Formula; Symmetry; Method; Remark; Result
Dy3GaO6; Cmc21; r²SCAN shifted to the HSE06 gap; 4f levels left out; "onset of direct absorption at 1 per μm 5.56 eV; calculated onset above band gap 0.24 eV; onset of direct absorption at 10 per μm 6.24 eV; direct absorption at 589 nm 0.00 per μm; efficiency of an ideal solar cell 0.5 μm thick by direct absorption 0.0 %"
NbFeNiRh; Pmmm; r2SCAN; -; "interband ε2 (3 eV) 25; interband ε2 (5 eV) 8.8"
Pd(AsF6)2; P-1; r²SCAN+rVV10; -; formation energy -2.09 eV per atom
orthorhombic rubidium tantalum sulfide (Rb₄Ta₂S₁₁); Pca2₁, orthorhombic; r²SCAN+rVV10 shifted to the HSE06 gap; -; "calculated onset above band gap 0.13 eV; onset of direct absorption at 10 per μm 3.24 eV; direct absorption at 589 nm 0.00 per μm; efficiency of an ideal solar cell 0.5 μm thick by direct absorption 8.2 %"